AuAlF8 in Pccn by r²SCAN+rVV10 → volume 12.7 A^3/atom
Ta4Mo3Te14 in P-62c by r²SCAN+rVV10 → volume 27.5 A^3/atom
Cs2Sb3As3Te in P21/c by r²SCAN+rVV10 → volume 39.8 A^3/atom
CaNiGe3 in Pm-3n by r²SCAN → volume 17.5 A^3/atom
BaGeC in Immm by r²SCAN → volume 24.8 A^3/atom
Mn3AlC in Pnma by r²SCAN → volume 11.7 A^3/atom
PtAl2Se4 in P-3m1 by rev-vdW-DF2 → volume 23.9 A^3/atom
Ba2PtZrO6 in Fm-3m by r²SCAN+rVV10 → volume 13.7 A^3/atom
ScPd2Zn in Fm-3m by r²SCAN → volume 15.8 A^3/atom
As15NF80 in P-6m2 by rev-vdW-DF2 → volume 15.0 A^3/atom
ordered CuGa0.5Al0.5O2 in C2/m by r²SCAN → volume 10.4 A^3/atom
Sr3SnO5 in Imma by r²SCAN → volume 15.8 A^3/atom
ordered InSb0.5As0.5 in P41212 by r²SCAN+rVV10 → volume 32.9 A^3/atom
Cu2Ni2TeO6 in C2/m by r²SCAN+U → volume 12.6 A^3/atom
Ta3Co3GaSiAs in C222 by r²SCAN → volume 15.0 A^3/atom
ordered MgTe0.5S0.5 in I-42d by r²SCAN → volume 27.7 A^3/atom